Q: What does HSE06 give for trigonal La2SF4 (P-3m1, #164)?
A: The heat of formation is -3.6 eV per atom.

Task: estimate the r2SCAN result for orthorhombic GeNb2O6 (Pnma, #62).
Answer: heat of formation -2.5 eV per atom

Task: estimate the r2SCAN+U result for monoclinic Sr7Cu8MgO16 (C2/m, #12).
Answer: theoretical density 5.67 g cm⁻³ and energy relative to competing phases 66 meV/atom

Task: estimate the r2SCAN result for YMg8Cu4 (I4/mmm).
Answer: meta-GGA (r2SCAN) adsorption energy for *F -2.743 eV

Task: estimate the r2SCAN+rVV10 result for MgHfCl6 (P-31c).
Answer: heat of formation -2.2 eV per atom

Q: What does the study of doping limits (r2SCAN+rVV10, against HSE06's band edges) give for rhombohedral PbSnTe2 (R-3m, #166)?
A: The n-type doping limit below the conduction band minimum is 0.27 eV and the p-type doping limit above the VBM is -0.56 eV.

Task: estimate the r2SCAN result for BaAlBO4 (Cm).
Answer: theoretical density 4.19 g cm⁻³, energy relative to competing phases 26 meV/atom and cohesion energy 6.40 eV per atom

Q: What does DFT (r2SCAN) give for rhombohedral PbNi(BO3)2 (R-3, #148) (start: r²SCAN)?
A: The E_g (r2SCAN starting point of G0W0) is 1.53 eV.

Q: What does r2SCAN give for a (0001) slab of rhombohedral Pt9Ag17Si (R3m, #160)?
A: The surface formation energy is 1.0 J m⁻².

Task: estimate the HSE06 result for BaCdAsF (P4/nmm).
Answer: calculated energy band gap 1.6 eV

Q: What does HSE06 give for Cu2In2TeS3 (C2)?
A: The calculated lowest direct bandgap is 1.04 eV and the calculated band gap including spin-orbit coupling is 0.99 eV.

Q: What does r2SCANh give for tetragonal InTi15O32 (P-4m2, #115) (remark: the magnetic order is undecided)?
A: The maximum local magnetic moment is 0.31 μB and the spontaneous magnetization is 0.02 T.